- NO adsorbed on Ru(0001), with a full layer of H in fcc hollows, coverage 0.99 per nm², intact: vdW-DF2 (remark: a bond of the surface opens) shortest bond length between an N atom of the adsorbate and an Ru atom of the surface 2.10 Å